Simulation summary

crystal  case  functional  remark  log10 of an upper bound on the total one-step unimolecular decomposition rate in s⁻¹ (100 °C)  log10 of an upper bound on the total one-step unimolecular decomposition rate in s⁻¹ (200 °C)  log10 of an upper bound on the total one-step unimolecular decomposition rate in s⁻¹ (300 °C)  log10 of an upper bound on the total one-step unimolecular decomposition rate in s⁻¹ (400 °C)  temperature at which an upper bound on the total one-step unimolecular decomposition rate reaches 0.01 s⁻¹ [°C]
gaseous CH3CHNC(CH3)NC(CH2)CH3  partial pressure 10 Pa in 100 Pa of N2  unimolecular rate theory on r2SCAN-D4//PBE0-D3(BJ)  the same calculation in ωB97M-V missed its lab check on main-group rates; faster routes may be missing  -20.6  -12.1  -6.6  -2.7  425